* Zn₄Mg₂Se₄TeS (Cm): DFT (r2SCAN) Mg-site bond length averaged over the 4 nearest neighbours 2.567 Å